crystal  symmetry  case  theory  remark  result
diamond cubic Si  Fd-3m  C_Si–Te_Si complex, in its lowest form at each charge  r²SCAN  -  relaxation volume in charge state +1 with the Fermi level at the valence band maximum -5.3 Å^3; defect relaxation volume in charge state +1 at EF = E_CBM -8.1 Å^3; ∂E^f/∂ε_biax, (001) plane, tensile ε > 0, q = +1, EF = VBM 41 meV/%; minimum ∂E_form/∂ε over orientations, uniaxial tension along [110] with lateral relaxation, charge state +1, Fermi level at Ev -37 meV/%; formation energy change per unit tensile strain under [110] uniaxial stress, highest value over orientations, q = +1, EF at the valence band maximum 75 meV/%
wurtzite AlN  P6₃mc  Ga_Al–Si_Al complex, in its lowest form at each charge  HSE06  not checked against measurements  relaxation volume in charge state -1 with the Fermi level at the valence band maximum 6.2 Å^3; defect relaxation volume in charge state -1 at EF = E_CBM -0.8 Å^3; ∂E^f/∂ε_biax, (001) plane, tensile ε > 0, q = -1, EF = VBM -129 meV/%; minimum ∂E_form/∂ε over orientations, uniaxial tension along [100] with lateral relaxation, charge state -1, Fermi level at Ev -50 meV/%; formation energy change per unit tensile strain under [100] uniaxial stress, highest value over orientations, q = -1, EF at the valence band maximum -39 meV/%
alpha-Al2O3  R-3c  Mg on Al's site next to Si on Al's site, in its lowest form at each charge  DD-r2SCAN  not checked against measurements  Ω_rel at q = 0 0.8 Å^3; dE_f/dε for biaxial strain in the (001) plane, tension positive, q = 0 -19 meV/%; slope of defect formation energy vs. axial tensile strain, uniaxial stress in the [100] direction, q = 0 -7 meV/%
monoclinic HfO2  P21/c  Ba on Hf's site next to Ta on Hf's site, in its lowest form at each charge  DD-r2SCAN  the spin is unsure; the pair may not be bound; not checked against measurements  relaxation volume in charge state -3 with the Fermi level at the valence band maximum 22.8 Å^3; defect relaxation volume in charge state -3 at EF = E_CBM 19.1 Å^3
zinc-blende InP  F-43m  P on In's site next to Si on In's site, in its lowest form at each charge  DD-r2SCAN  -  relaxation volume in charge state +2 with the Fermi level at the valence band maximum -23.8 Å^3; defect relaxation volume in charge state +2 at EF = E_CBM 4.3 Å^3; biaxial strain coefficient of the defect formation energy ((001) plane, tensile positive), lowest value over all orientations, charge state +2, Fermi energy at the valence-band edge 65 meV/%; (dE_f/dε_∥)_max over orientations, (001) biaxial strain, tension positive, q = +2, EF = E_VBM 111 meV/%; minimum ∂E_form/∂ε over orientations, uniaxial tension along [110] with lateral relaxation, charge state +2, Fermi level at Ev -13 meV/%; formation energy change per unit tensile strain under [110] uniaxial stress, highest value over orientations, q = +2, EF at the valence band maximum 81 meV/%
BN  F-43m  C on B's site next to C on B's site, in its lowest form at each charge  HSE06  not checked against measurements  relaxation volume in charge state +1 with the Fermi level at the valence band maximum -0.2 Å^3; defect relaxation volume in charge state +1 at EF = E_CBM 0.4 Å^3; biaxial strain coefficient of the defect formation energy ((001) plane, tensile positive), lowest value over all orientations, charge state +1, Fermi energy at the valence-band edge -20 meV/%; (dE_f/dε_∥)_max over orientations, (001) biaxial strain, tension positive, q = +1, EF = E_VBM 19 meV/%; minimum ∂E_form/∂ε over orientations, uniaxial tension along [110] with lateral relaxation, charge state +1, Fermi level at Ev -91 meV/%; formation energy change per unit tensile strain under [110] uniaxial stress, highest value over orientations, q = +1, EF at the valence band maximum 79 meV/%
ZrHfO₄  Pc  F_O–Sc_Hf complex, an ordered alloy, in its lowest form at each charge  HSE06  not checked against measurements  Ω_rel at q = 0 0.4 Å^3; dE_f/dε for biaxial strain in the (001) plane, tension positive, q = 0 7 meV/%; slope of defect formation energy vs. axial tensile strain, uniaxial stress in the [100] direction, q = 0 2 meV/%
cubic BAs  -  Be_B–Si_B complex, in its lowest form at each charge  HSE06  not checked against measurements  Ω_rel at q = 0 18.9 Å^3; lowest (most negative or least positive) strain derivative of the formation energy among defect orientations, (001) biaxial tension, q = 0 -267 meV/%; max. slope of formation energy vs. (001) biaxial tensile strain across orientational variants of the defect, charge 0 -253 meV/%; lowest slope of formation energy vs. tensile strain among defect orientations, uniaxial stress along [110], charge 0 -132 meV/%; strain derivative of the defect formation energy for uniaxial stress along [110] (tensile strain positive), charge state 0, maximum over defect orientations -118 meV/%